Simulation summary

According to optB86b-vdW, FeMn3Hf2 [R-3m, no. 166] (-1% uniaxial strain along [0001]) has a density of states within about 0.2 eV of the Fermi energy of 0.973 states/eV per atom, an electron spin polarization in an energy window around EF of 10.25 % and a maximum site-projected spin moment of 1.433 μB.
According to DFT-r2SCAN, Al2CuAg [P63mc, no. 186] has a density of states within about 0.2 eV of the Fermi energy of 0.206 states/eV per atom.
At the DFT-PBEsol level, AlLa2SrC [P4/mmm, no. 123] shows a density of states within about 0.2 eV of the Fermi energy of 1.109 states/eV per atom, a ħω_p (directional average) of 3.232 eV, a ħω_p,ab of 3.316 eV, a free-carrier plasma energy in the c direction of 3.059 eV, an orientationally averaged ρλ figure of merit of 16.52 10⁻¹⁶ Ω m² and a basal-plane ρλ of 16.05 10⁻¹⁶ Ω m².
According to DFT-r2SCAN, Sr2YScPt4Zn2 [C222] has a density of states within about 0.2 eV of the Fermi energy of 0.475 states/eV per atom.
At the OFR2 level, LiAuCa [Imm2, no. 44] (on the lattice of CaAuAg) shows a density of states within about 0.2 eV of the Fermi energy of 0.467 states/eV per atom.
At the DFT-HSE06 level, NbHf2N2 [R3m, no. 160] shows a density of states within about 0.2 eV of the Fermi energy of 0.255 states/eV per atom.
According to DFT-PBEsol, Mo4W3Nb2 [P-3m1, no. 164] (+1% biaxial strain in the (0001) plane, other dimensions held) has a density of states within about 0.2 eV of the Fermi energy of 0.502 states/eV per atom, an energy relative to the unstrained structure of 5.911 meV/atom and an average in-plane stress (σxx + σyy)/2 (tensile > 0) of 5.791 GPa.
According to SCAN, WC-type TaC has a density of states within about 0.2 eV of the Fermi energy of 0.774 states/eV per atom and a mean Fermi velocity ⟨vF⟩ of 3.906 10⁵ m/s.
At the DFT-HSE06 level, W2V [C2/m, no. 12] shows a density of states within about 0.2 eV of the Fermi energy of 0.442 states/eV per atom.
According to HISS, Ir2Nb2Ca [I4/mmm, no. 139] has a density of states within about 0.2 eV of the Fermi energy of 0.372 states/eV per atom.
According to DFT-r2SCAN, Mn2RhIn [F-43m] (on the lattice of Mn2CoIn) has a density of states within about 0.2 eV of the Fermi energy of 0.243 states/eV per atom, a mean Fermi velocity ⟨vF⟩ of 7.291 10⁵ m/s, an electron spin polarization in an energy window around EF of 60.66 % and a maximum site-projected spin moment of 3.964 μB.
At the HSE12 level, L12 Ni3Sn [Pm-3m] (+3% biaxial strain in the (001) plane) shows a density of states within about 0.2 eV of the Fermi energy of 0.276 states/eV per atom, a mean Fermi velocity ⟨vF⟩ of 3.128 10⁵ m/s, an energy relative to the unstrained structure of 16.28 meV/atom and an average in-plane stress (σxx + σyy)/2 (tensile > 0) of 6.456 GPa.
According to WC, WNb [Fd-3m, no. 227] (-3% uniaxial strain along [001], other dimensions held) has a density of states within about 0.2 eV of the Fermi energy of 0.606 states/eV per atom and a mean Fermi velocity ⟨vF⟩ of 7.756 10⁵ m/s.
At the DFT-HSE06 level, NbHfO4 [I-4m2, no. 119] shows a density of states within about 0.2 eV of the Fermi energy of 0.414 states/eV per atom.
According to SG4, InZnScLu [I4/mmm, no. 139] (+3% biaxial strain in the (110) plane) has a density of states within about 0.2 eV of the Fermi energy of 0.753 states/eV per atom, an energy relative to the unstrained structure of 9.637 meV/atom and an average in-plane stress (σxx + σyy)/2 (tensile > 0) of 2.525 GPa.
According to DFT-HSE06, TiNiCuSi2 [I-4m2] has a density of states within about 0.2 eV of the Fermi energy of 0.293 states/eV per atom, an arithmetic mean of the Voigt and Reuss shear moduli of 68.94 GPa, an E_VRH of 181.9 GPa, an elastic stiffness constant C11 of 210.0 GPa, an elastic stiffness constant C12 of 140.3 GPa and an elastic stiffness constant C13 of 132.8 GPa.
According to r²SCAN+SOC, PtTiS2Se2 [P-3m1, no. 164] has a density of states within about 0.2 eV of the Fermi energy of 0.280 states/eV per atom.
At the DFT-HSE06 level, CoZnTi4N2 [Amm2, no. 38] (+2.4% biaxial strain in the (010) plane, other dimensions held) shows a density of states within about 0.2 eV of the Fermi energy of 0.414 states/eV per atom, an energy relative to the unstrained structure of 18.70 meV/atom and an average in-plane stress (σxx + σyy)/2 (tensile > 0) of 9.836 GPa.
At the DFT (LDA) level, Sn2GaPtBa [Imm2, no. 44] shows a density of states within about 0.2 eV of the Fermi energy of 0.396 states/eV per atom.
According to DFT-r2SCAN, CdHf2C [R-3m, no. 166] has a density of states within about 0.2 eV of the Fermi energy of 0.412 states/eV per atom.
According to DFT-r2SCAN, VTaW2C4 [R-3m, no. 166] has a density of states within about 0.2 eV of the Fermi energy of 0.471 states/eV per atom.
At the r²SCAN+rVV10 level, FeCoScGe2 [I-4m2, no. 119] (-1.5% biaxial strain in the (001) plane) shows a density of states within about 0.2 eV of the Fermi energy of 0.575 states/eV per atom, an energy relative to the unstrained structure of 5.648 meV/atom and an average in-plane stress (σxx + σyy)/2 (tensile > 0) of -3.945 GPa.
At the DFT-r2SCAN level, AgTiZr [P4/nmm, no. 129] shows a density of states within about 0.2 eV of the Fermi energy of 0.617 states/eV per atom, a ħω_p (directional average) of 3.534 eV, a ħω_p,ab of 3.593 eV, a free-carrier plasma energy in the c direction of 3.414 eV, an orientationally averaged ρλ figure of merit of 16.45 10⁻¹⁶ Ω m² and a basal-plane ρλ of 15.58 10⁻¹⁶ Ω m².
At the WC level, ZrHfCSe [R3m, no. 160] (on the lattice of HfZrCS) shows a density of states within about 0.2 eV of the Fermi energy of 0.097 states/eV per atom.
At the DFT-HSE06 level, Cu2Ti [Fd-3m, no. 227] shows a density of states within about 0.2 eV of the Fermi energy of 0.445 states/eV per atom, an electron spin polarization in an energy window around EF of -7.35 % and a maximum site-projected spin moment of 1.685 μB.
According to vdW-DF3-opt1, Pd6ZrSc [P4/mmm, no. 123] has a density of states within about 0.2 eV of the Fermi energy of 0.326 states/eV per atom.
At the BEEF-vdW level, AlAuZr [P63/mmc, no. 194] (+3% uniaxial strain along [11-20], other dimensions held) shows a density of states within about 0.2 eV of the Fermi energy of 0.866 states/eV per atom, an energy relative to the unstrained structure of 10.80 meV/atom and a σ_uniaxial (tensile > 0) of 6.032 GPa.
At the DFT (LDA) level, NbTiZrN3 [Imm2, no. 44] shows a density of states within about 0.2 eV of the Fermi energy of 0.392 states/eV per atom.
According to DFT-r2SCAN, WSi [P4/nmm, no. 129] (-1% uniaxial strain along [100]) has a density of states within about 0.2 eV of the Fermi energy of 0.222 states/eV per atom, a mean Fermi velocity ⟨vF⟩ of 5.096 10⁵ m/s, an energy relative to the unstrained structure of 1.275 meV/atom and a σ_uniaxial (tensile > 0) of -3.061 GPa.
At the LDA+SOC level, TaFeNiAl [F-43m] shows a density of states within about 0.2 eV of the Fermi energy of 0.961 states/eV per atom and a maximum site-projected spin moment of 0.000 μB.
According to r²SCAN-L, Hf2MoSiC4 [P3m1] (+2.25% uniaxial strain along [1-100], other dimensions held) has a density of states within about 0.2 eV of the Fermi energy of 0.309 states/eV per atom, an energy relative to the unstrained structure of 5.415 meV/atom and a σ_uniaxial (tensile > 0) of 5.752 GPa.
According to AM05, Au2CuAsTe4 [I-42m, no. 121] has a density of states within about 0.2 eV of the Fermi energy of 0.493 states/eV per atom.